{"formula": "Mg2CuInSe4", "sg": "P1, no. 1", "case": "Cm site ordering, fraction of unlike pairs = 54%", "xc": "MACE-MPA-0 (machine-learned potential)", "relative energy taking the Cm atomic ordering with 46% unlike-species pairs as zero [meV per atom]": 17.98}